{"compound": "CmO2", "space_group": "Fm-3m, no. 225", "method": "r2SCAN", "formation energy per atom including spin-orbit coupling [eV atom⁻¹]": -3.079, "density of states at the Fermi level with spin-orbit coupling [per eV per atom]": 0.60}
{"compound": "Cm2AsS", "space_group": "R-3m", "method": "r2SCAN", "formation energy per atom including spin-orbit coupling [eV atom⁻¹]": -1.881, "density of states at the Fermi level with spin-orbit coupling [per eV per atom]": 0.39}